Within transition-state theory on r2SCAN+rVV10 (no better than guessing on published processes), the initial uptake of tetrakis(dimethylamido)molybdenum with no inhibitor on TiN(111) having a complete layer of O at the next N positions with H on one O in three, as against amorphous SiO2 with 4.1 OH/nm² (precursor at 10 Pa) (remark: this method missed its lab check on sticking probabilities; first steps on ideal surfaces, not a film's selectivity; one patch of a glass that a learned potential made; the slab has a lower form; this approach missed its lab check on selectivity; uptake on SiO2 may be too high; uptake on oxidised TiN is rough) is found to have a log10 of the uptake rate on oxidised TiN over that on SiO2 at 150 °C of 0.0, a log10 of the uptake rate on oxidised TiN over that on SiO2 at 250 °C of 0.0 and a log10 of the uptake rate on oxidised TiN over that on SiO2 at 350 °C of -0.6.